DFT results

DFT-r2SCAN gives MgTeO4 (Cmmm, no. 65) a bulk modulus of 145 GPa.
r2SCAN+rVV10 predicts that Na2AgSb (Cmcm, no. 63) has a shear modulus of 17 GPa and a Young's modulus of 43 GPa.
DFT-r2SCAN predicts that the Li3BaYCd2Sb4 (0001) surface (P3m1, no. 156) has a surface energy of 0.4 J/m2.
r2SCAN+rVV10 predicts that Y5AsTe4 (I4/mmm) has a shear modulus of 36 GPa and a Young's modulus of 93 GPa.